Simulation summary

[HSEsol] ReRa2AgS4O2 in No. 139: theoretical band gap = 0.00 eV
[HISS] Ti2BN in No. 63, (001) surface, t_film = 6.0 Å: theoretical band gap = 0.00 eV
[DFT (r2SCAN)] MgCd4S3Se2 in Cm: theoretical band gap = 1.42 eV
[hybrid DFT (HSE06)] GaPtGe in No. 216, (110) surface, t_film = 6.3 Å: theoretical band gap = 0.00 eV
[DFT-PBEsol] CaSrBa2 in No. 160, (11-20) surface, t_film = 6.2 Å: theoretical band gap = 0.00 eV
[DFT-PBEsol] Ni5PtPd2 in No. 65: theoretical band gap = 0.00 eV
[HSE12s] In3PtBa in No. 129, (100) surface, t_film = 4.8 Å: theoretical band gap = 0.00 eV
[HISS+SOC] Cs2AgCuBr6 in I4/mmm, (100) surface, 7.4 Å film: theoretical band gap = 1.59 eV